Simulation summary

Within r2SCAN, tetragonal InPd₇P₂Te₂ (I4/mmm) is found to have an electrons per atom (filled shells, Pd 4d) of 9.2, a band centre from the Fermi level (filled shells, Pd 4d) of -3.38 eV, an electrons per atom (filled shells, In 5s) of 1.2, a band centre from the Fermi level (filled shells, In 5s) of -5.87 eV, an electrons per atom (filled shells, In 5p) of 2.0 and a band centre from the Fermi level (filled shells, In 5p) of -3.72 eV.
Within r2SCAN+rVV10, C10H10N4O3 (C2) is found to have an electrons per atom (filled shells, N 2p) of 3.2 and a band centre from the valence band top (filled shells, N 2p) of -5.32 eV.
Within r2SCAN+U, rhombohedral Mn₃CrP₆O₂₄ (R3) is found to have an electrons per atom (filled shells, Mn 3d) of 4.7, a band centre from the valence band top (filled shells, Mn 3d) of -4.19 eV, an electrons per atom (filled shells, Cr 3d) of 3.9, a band centre from the valence band top (filled shells, Cr 3d) of -4.32 eV, an electrons per atom (filled shells, P 3p) of 1.0 and a band centre from the valence band top (filled shells, P 3p) of -5.15 eV.
tetragonal BaLi₂I₄ (I4̄2d) was studied in r2SCAN+rVV10, where its electrons per atom (filled shells, Ba 5p) equals 6.0, its band centre from the valence band top (filled shells, Ba 5p) equals -12.28 eV, its electrons per atom (filled shells, I 5p) equals 5.7 and its band centre from the valence band top (filled shells, I 5p) equals -1.26 eV.
Within r2SCAN, hexagonal Ni₈ZrLaB₂ (P6/mmm) is found to have an electrons per atom (filled shells, La 5d) of 2.6, a band centre from the Fermi level (filled shells, La 5d) of -2.83 eV, an electrons per atom (filled shells, La 4f) of 0.3, a band centre from the Fermi level (filled shells, La 4f) of -1.82 eV, an electrons per atom (filled shells, Zr 4d) of 2.9 and a band centre from the Fermi level (filled shells, Zr 4d) of -3.11 eV.
hexagonal Al₃CuIrCoHf₃ (P6̄) was studied in r2SCAN, where its electrons per atom (filled shells, Cu 3d) equals 9.7, its band centre from the Fermi level (filled shells, Cu 3d) equals -4.28 eV, its electrons per atom (filled shells, Al 3p) equals 2.4 and its band centre from the Fermi level (filled shells, Al 3p) equals -3.39 eV.
Within r2SCAN+rVV10, triclinic C₉H₁₆B₁₀O (P1̄) is found to have an electrons per atom (filled shells, C 2p) of 2.8, a band centre from the valence band top (filled shells, C 2p) of -4.99 eV, an electrons per atom (filled shells, H 1s) of 0.8, a band centre from the valence band top (filled shells, H 1s) of -4.36 eV, an electrons per atom (filled shells, B 2p) of 2.1 and a band centre from the valence band top (filled shells, B 2p) of -3.99 eV.
triclinic V₃SbP₆O₂₄ (P1) was studied in r2SCAN, where its electrons per atom (filled shells, V 3d) equals 2.9, its band centre from the valence band top (filled shells, V 3d) equals -4.72 eV, its electrons per atom (filled shells, Sb 5s) equals 0.7, its band centre from the valence band top (filled shells, Sb 5s) equals -11.93 eV, its electrons per atom (filled shells, Sb 5p) equals 1.1 and its band centre from the valence band top (filled shells, Sb 5p) equals -8.55 eV.
La6In5Sn (Cmmm) was studied in r2SCAN, where its electrons per atom (filled shells, La 5d) equals 2.2, its band centre from the Fermi level (filled shells, La 5d) equals -1.91 eV, its electrons per atom (filled shells, La 4f) equals 0.1, its band centre from the Fermi level (filled shells, La 4f) equals -1.15 eV, its electrons per atom (filled shells, In 5s) equals 1.2 and its band centre from the Fermi level (filled shells, In 5s) equals -5.50 eV.
GePoO4 (I41/amd) was studied in r2SCAN, where its electrons per atom (filled shells, O 2p) equals 5.0 and its band centre from the valence band top (filled shells, O 2p) equals -2.64 eV.
Within r2SCAN, ZnAl2S4 (Fd-3m) is found to have an electrons per atom (filled shells, Zn 3d) of 10, a band centre from the valence band top (filled shells, Zn 3d) of -6.14 eV, an electrons per atom (filled shells, Al 3p) of 1.7, an electrons per atom (filled shells, S 3p) of 4.9 and a band centre from the valence band top (filled shells, S 3p) of -2.44 eV.
tetragonal GaCu₇Ca₂ (P4̄m2) was studied in r2SCAN, where its electrons per atom (filled shells, Cu 3d) equals 9.8, its band centre from the Fermi level (filled shells, Cu 3d) equals -3.06 eV, its electrons per atom (filled shells, Ga 4s) equals 1.5, its band centre from the Fermi level (filled shells, Ga 4s) equals -6.31 eV, its electrons per atom (filled shells, Ga 4p) equals 2.8 and its band centre from the Fermi level (filled shells, Ga 4p) equals -3.00 eV.
Within r2SCAN+U+rVV10, cubic SnMnCs₂Cl₆ (Fm3̄m) is found to have an electrons per atom (filled shells, Sn 5p) of 1.4, an electrons per atom (filled shells, Cl 3p) of 5.6 and a band centre from the valence band top (filled shells, Cl 3p) of -2.95 eV.
monoclinic AuSrBa₃ (Cm) was studied in r2SCAN, where its electrons per atom (filled shells, Ba 5p) equals 6.0, its band centre from the Fermi level (filled shells, Ba 5p) equals -14.62 eV, its electrons per atom (filled shells, Au 5d) equals 9.9 and its band centre from the Fermi level (filled shells, Au 5d) equals -4.62 eV.
monoclinic GaCo₂AgF₈ (C2/m) was studied in r2SCAN+U, where its electrons per atom (filled shells, Ag 4d) equals 9.9, its band centre from the valence band top (filled shells, Ag 4d) equals -1.14 eV, its electrons per atom (filled shells, Co 3d) equals 7.1, its band centre from the valence band top (filled shells, Co 3d) equals -3.68 eV, its electrons per atom (filled shells, Ga 4s) equals 0.4 and its band centre from the valence band top (filled shells, Ga 4s) equals -8.90 eV.
MnAgAuGa (P-4m2) was studied in r2SCAN, where its electrons per atom (filled shells, Ga 4s) equals 1.4, its band centre from the Fermi level (filled shells, Ga 4s) equals -7.00 eV, its electrons per atom (filled shells, Ga 4p) equals 2.9 and its band centre from the Fermi level (filled shells, Ga 4p) equals -3.72 eV.
tetragonal ordered Cs₀.₅Rb₀.₅TlI₄ (I4̄) was studied in r2SCAN+rVV10, where its electrons per atom (filled shells, Cs 5p) equals 6.0, its band centre from the valence band top (filled shells, Cs 5p) equals -7.14 eV, its electrons per atom (filled shells, Rb 4p) equals 6.0, its band centre from the valence band top (filled shells, Rb 4p) equals -9.90 eV, its electrons per atom (filled shells, Tl 6s) equals 1.3 and its band centre from the valence band top (filled shells, Tl 6s) equals -6.00 eV.
Within r2SCAN+rVV10, monoclinic TcVSe₄ (Cm) is found to have an electrons per atom (filled shells, V 3d) of 3.9, a band centre from the Fermi level (filled shells, V 3d) of -2.32 eV, an electrons per atom (filled shells, Tc 4d) of 5.8, a band centre from the Fermi level (filled shells, Tc 4d) of -2.99 eV, an electrons per atom (filled shells, Se 4p) of 4.3 and a band centre from the Fermi level (filled shells, Se 4p) of -3.43 eV.
Within r2SCAN, tetragonal Au₈Pt₄Y (I4/mmm) is found to have an electrons per atom (filled shells, Y 4d) of 1.8, a band centre from the Fermi level (filled shells, Y 4d) of -3.76 eV, an electrons per atom (filled shells, Pt 5d) of 9.1, a band centre from the Fermi level (filled shells, Pt 5d) of -2.93 eV, an electrons per atom (filled shells, Au 5d) of 9.7 and a band centre from the Fermi level (filled shells, Au 5d) of -4.21 eV.
trigonal NpPtCoO₆ (P3̄1c) was studied in r2SCAN+U, where its electrons per atom (filled shells, Co 3d) equals 7.1, its band centre from the valence band top (filled shells, Co 3d) equals -2.92 eV, its electrons per atom (filled shells, Pt 5d) equals 7.6, its band centre from the valence band top (filled shells, Pt 5d) equals -4.34 eV, its electrons per atom (filled shells, Np 6d) equals 1.6 and its band centre from the valence band top (filled shells, Np 6d) equals -4.72 eV.
Within r2SCAN, orthorhombic CuScGe (Pnma) is found to have an electrons per atom (filled shells, Ge 4p) of 3.6 and a band centre from the Fermi level (filled shells, Ge 4p) of -3.06 eV.
Within r2SCAN, monoclinic Al₂Sr₂SiO₇ (P2₁) is found to have an electrons per atom (filled shells, Al 3p) of 0.7, a band centre from the valence band top (filled shells, Al 3p) of -3.13 eV, an electrons per atom (filled shells, Si 3p) of 0.9, a band centre from the valence band top (filled shells, Si 3p) of -4.24 eV, an electrons per atom (filled shells, O 2p) of 5.2 and a band centre from the valence band top (filled shells, O 2p) of -2.21 eV.
Within r2SCAN+rVV10, rhombohedral PbGe₂I₆ (R3̄m) is found to have an electrons per atom (filled shells, I 5p) of 5.2 and a band centre from the valence band top (filled shells, I 5p) of -1.89 eV.
Within r2SCAN, orthorhombic Pd₄Sc₂CaGe₄ (Immm) is found to have an electrons per atom (filled shells, Sc 3d) of 1.8, a band centre from the Fermi level (filled shells, Sc 3d) of -2.18 eV, an electrons per atom (filled shells, Pd 4d) of 9.3, a band centre from the Fermi level (filled shells, Pd 4d) of -3.65 eV, an electrons per atom (filled shells, Ge 4s) of 1.4 and a band centre from the Fermi level (filled shells, Ge 4s) of -9.04 eV.
Within r2SCAN, RbLaTa2O7 (P4/mmm) is found to have an electrons per atom (filled shells, Ta 5d) of 2.4, a band centre from the valence band top (filled shells, Ta 5d) of -3.66 eV, an electrons per atom (filled shells, O 2p) of 4.9 and a band centre from the valence band top (filled shells, O 2p) of -2.27 eV.
Within r2SCAN, hexagonal Zn₁₅Nb (P6̄m2) is found to have an electrons per atom (filled shells, Nb 4d) of 5.5, a band centre from the Fermi level (filled shells, Nb 4d) of -2.03 eV, an electrons per atom (filled shells, Zn 3d) of 10 and a band centre from the Fermi level (filled shells, Zn 3d) of -7.95 eV.
orthorhombic TiPO₄ (Pnma) was studied in r2SCAN+U, where its electrons per atom (filled shells, Ti 3d) equals 2.1, its band centre from the valence band top (filled shells, Ti 3d) equals -3.07 eV, its electrons per atom (filled shells, P 3p) equals 1.0, its band centre from the valence band top (filled shells, P 3p) equals -7.48 eV, its electrons per atom (filled shells, O 2p) equals 5.0 and its band centre from the valence band top (filled shells, O 2p) equals -5.18 eV.
Within r2SCAN, LaTiNbGe2 (I-4m2) is found to have an electrons per atom (filled shells, La 5d) of 2.1, a band centre from the Fermi level (filled shells, La 5d) of -2.32 eV, an electrons per atom (filled shells, La 4f) of 0.2, a band centre from the Fermi level (filled shells, La 4f) of -1.47 eV, an electrons per atom (filled shells, Ti 3d) of 2.8 and a band centre from the Fermi level (filled shells, Ti 3d) of -1.26 eV.
Within r2SCAN, hexagonal Ag₂Mg₃Y₃ (P6̄2m) is found to have an electrons per atom (filled shells, Y 4d) of 2.4, a band centre from the Fermi level (filled shells, Y 4d) of -1.52 eV, an electrons per atom (filled shells, Ag 4d) of 9.7 and a band centre from the Fermi level (filled shells, Ag 4d) of -5.52 eV.
C15H12FN3O (P21) was studied in r2SCAN+rVV10, where its electrons per atom (filled shells, C 2p) equals 2.8, its band centre from the valence band top (filled shells, C 2p) equals -4.91 eV, its electrons per atom (filled shells, H 1s) equals 0.7, its band centre from the valence band top (filled shells, H 1s) equals -5.62 eV, its electrons per atom (filled shells, O 2p) equals 4.6 and its band centre from the valence band top (filled shells, O 2p) equals -3.38 eV.
Within r2SCAN, Ir2SnGe (Pmmn) is found to have an electrons per atom (filled shells, Ge 4s) of 1.4, a band centre from the Fermi level (filled shells, Ge 4s) of -9.79 eV, an electrons per atom (filled shells, Ge 4p) of 2.6 and a band centre from the Fermi level (filled shells, Ge 4p) of -4.64 eV.
tetragonal Zn₆PdLa (P4/mmm) was studied in r2SCAN, where its electrons per atom (filled shells, La 5d) equals 2.9, its band centre from the Fermi level (filled shells, La 5d) equals -1.89 eV, its electrons per atom (filled shells, La 4f) equals 0.2, its band centre from the Fermi level (filled shells, La 4f) equals -1.42 eV, its electrons per atom (filled shells, Pd 4d) equals 9.6 and its band centre from the Fermi level (filled shells, Pd 4d) equals -3.26 eV.